* ZrB2 (zirconium diboride) (#191), iron hopping between interstitial positions: PBEsol on r²SCAN geometries magnetic moment of Fe (in the lowest state) 0 μB
* Ta2C (tantalum hemicarbide) (#164), iron diffusion via vacancies, substitutional on the Ta site, paired with V_Ta: PBEsol on r²SCAN geometries magnetic moment of Fe (at the transition state) 1.25 μB
* NiSi (nickel monosilicide) (#62), single additional Fe atom, in a Ni site, the original Ni pushed off it: PBEsol on r²SCAN geometries magnetic moment of Fe 0 μB